| Formula | Symmetry | Case | Method | Mean radial displacement of the defect's first coordination shell (positive outward) [Å] | Displacement d_max of the most displaced host atom [Å] |
|---|---|---|---|---|---|
| TlYbS2 | R-3m | neutral S vacancy, 28-atom cell | r2SCAN | -0.026 | 0.266 |
| MgCd2Zn4S7 | Cm | neutral sulfur-site vacancy (V_{S}) (site 3 of 7), 28-atom cell | HSE06 | -0.162 | 0.613 |
| La2Pt4ZnGa3 | P-4m2 | neutral platinum-site vacancy (V_{Pt}) (site 2 of 3), 30-atom cell | r2SCAN | -0.221 | 0.255 |
| Ta4WMo5 | P4/mmm | neutral tantalum-site vacancy (V_{Ta}) (site 2 of 2), 40-atom cell | r2SCAN | -0.036 | 0.040 |
| K4HClBr2 | P2/m | neutral bromine-site vacancy (V_{Br}) (site 2 of 2), 32-atom cell | r2SCAN | -0.006 | 0.010 |
| Ca2Au3Zn4Al | P-4m2 | neutral zinc-site vacancy (V_{Zn}) (site 3 of 3), 30-atom cell | r2SCAN | -0.178 | 0.339 |
| NbTi2Si3C6 | P3m1 | neutral silicon-site vacancy (V_{Si}) (site 2 of 3), 48-atom cell | r2SCAN | 0.225 | 0.239 |
| Mo5Cr3N8 | Pmm2 | neutral molybdenum-site vacancy (V_{Mo}) (site 4 of 4), 32-atom cell | r2SCAN | 0.015 | 0.291 |
| MgAg6Al | P-6m2 | neutral silver-site vacancy (V_{Ag}) (site 2 of 2), 24-atom cell | r2SCAN | -0.042 | 0.088 |
| W3MoSi2C6 | P3m1 | neutral tungsten-site vacancy (V_{W}) (site 2 of 3), 48-atom cell | r2SCAN | 0.092 | 0.186 |
| YNi3Si3 | I4/mmm | neutral silicon-site vacancy (V_{Si}) (4-fold site), 28-atom cell | r2SCAN | -0.111 | 0.111 |
| W2S3Te | P3m1 | neutral sulfur antisite on the tellurium site (S_{Te}) (site 2 of 2), 36-atom cell | r2SCAN+D3(BJ) | -0.063 | 0.064 |
| Sn2SSeTe2 | C2/m | neutral selenium antisite on the tin site (Se_{Sn}) (next to 2 S, 2 Se and 2 Te), 36-atom cell | r2SCAN | -0.039 | 0.060 |
| Ti4GaAlN2 | P-6m2 | neutral aluminum-site vacancy (V_{Al}), 32-atom cell | r2SCAN | -0.011 | 0.051 |
| HgZn7S4Te4 | P3m1 | neutral sulfur-site vacancy (V_{S}) (site 4 of 4), 48-atom cell | r2SCAN | -0.175 | 0.888 |
| GeBi4S7 | Cm | neutral bismuth-site vacancy (V_{Bi}) (site 4 of 4), 36-atom cell | r2SCAN+rVV10 | 0.151 | 1.117 |